First-principles data

[DFT-r2SCAN] In3RhSc2YGe2 (Amm2, No. 38): principal component of the electric field gradient at the yttrium site = 2.35 ×10²¹ V/m², EFG asymmetry parameter η at the Y site = 0.74, principal component of the electric field gradient at the scandium site = -1.29 ×10²¹ V/m², EFG asymmetry parameter η at the Sc site = 0.68, Sc NQCC (absolute value) = 6.86 MHz, highest Sc NQR frequency = 1.40 MHz
[DFT-r2SCAN] ZnAuNiNb (P4mm, No. 99): spectral width of the indefinite-permittivity range = 0.00 eV, average interband ε₂ between 800 and 2500 nm = 35
[r2SCAN+rVV10] USm2K2Se6 (C2/m, No. 12): total moment (4f moments not included) = 0.00 μB per formula unit
[DFT-r2SCAN] CaAg3O13P3 (P21/m, No. 11): principal component of the electric field gradient at the calcium site = -2.92 ×10²¹ V/m², EFG asymmetry parameter η at the Ca site = 0.49, Ca NQCC (absolute value) = 2.88 MHz, highest Ca NQR frequency = 0.602 MHz
[DFT-r2SCAN] Ti5MoPt4 (P4/mmm): plasma frequency = 3.94 eV, rms Fermi velocity ⟨v_F²⟩^(1/2) = 3.11 ×10⁵ m/s, electrical resistivity times electron MFP = 11.4 ×10⁻¹⁶ Ω m², ħω_p,min = 2.92 eV, plasma frequency along the direction where it is highest = 4.36 eV, ρλ product along the best axis = 9.35 ×10⁻¹⁶ Ω m²
[DFT-HSE06] VSrO3 (P4/mbm, No. 127): computed direct band gap = 1.51 eV
[DFT-HSE06] Ba2SeO5 (I4mm, No. 107): computed direct band gap = 3.86 eV, computed electronic band gap E_g with SOC included = 3.86 eV
[DFT-r2SCAN] GaPtBiO6 (P-31c, No. 163): Ga 4s orbital occupancy per atom = 0.5, DOS-weighted average of E − E_F over occupied Ga 4s states = -6.32 eV, Ga 4p orbital occupancy per atom = 0.7, DOS-weighted average of E − E_F over occupied Ga 4p states = -4.66 eV, O 2p orbital occupancy per atom = 4.9, DOS-weighted average of E − E_F over occupied O 2p states = -3.48 eV
[r2SCAN+rVV10] Al2LaBa2As4 (C2/m, No. 12): mean atoms-in-molecules (AIM) charge on Ba = 1.29 e, mean atoms-in-molecules (AIM) charge on La = 1.60 e, mean atoms-in-molecules (AIM) charge on Al = 1.84 e, mean atoms-in-molecules (AIM) charge on As = -1.96 e
[DFT-r2SCAN] AlPt5Ti4 (P4/mmm, No. 123): ε_2 at 3 eV excluding the intraband (Drude) term = 15, ε_2 at 5 eV excluding the intraband (Drude) term = 11
[DFT-r2SCAN] BiLaO3 (P21/m, No. 11): La 5d orbital occupancy per atom = 1.2, La 5d-band center vs. VBM (occupied states) = -2.75 eV, La 4f orbital occupancy per atom = 0.2, La 4f-band center vs. VBM (occupied states) = -1.80 eV, Bi 6s orbital occupancy per atom = 1.6, Bi 6s-band center vs. VBM (occupied states) = -8.26 eV
[r2SCAN+rVV10] Sn2TeSe (R-3m, No. 166): Sn 5s orbital occupancy per atom = 1.9, DOS-weighted average of E − E_F over occupied Sn 5s states = -6.63 eV, Sn 5p orbital occupancy per atom = 1.9, Te 5s orbital occupancy per atom = 1.8, DOS-weighted average of E − E_F over occupied Te 5s states = -11.90 eV, Te 5p orbital occupancy per atom = 4.3
[DFT-r2SCAN] Al4Si2O9HF3 (Pc, No. 7): E_above_hull = 4 meV/atom, atomization energy per atom = 6.05 eV atom⁻¹, crystallographic density D_x = 3.52 g/cm³ [experimental value: Al2SiO4F1.5(OH)0.5 (alloy, topaz, Pnma): density 3.532 g/cm³ (natural, 15.48% F, 2.45% water)]
[DFT-r2SCAN] Al9PdSr (P63/mmc, No. 194): ρ × λ (worst axis) = 23.9 ×10⁻¹⁶ Ω m²
[DFT-r2SCAN] TiTaNb2C4 (P2/m): volume-normalized absorption cross section of a small nanosphere in water (400–700 nm) = 17 μm²/μm³, volume-normalized absorption cross section of a small nanosphere in water (700–1350 nm) = 8.9 μm²/μm³
[DFT-r2SCAN] Mo2V3Nb (P4/mmm, No. 123): Re(ε) at 633 nm = -1.7, imaginary part of the dielectric function at 633 nm = 29